Compound	Space group	Functional	L* value	Redness (a*)	CIELAB b*	Chroma in the CIE L*a*b* colour space
Hf₃TaN₂	Cmcm	r2SCAN meta-GGA	71	4	-5	6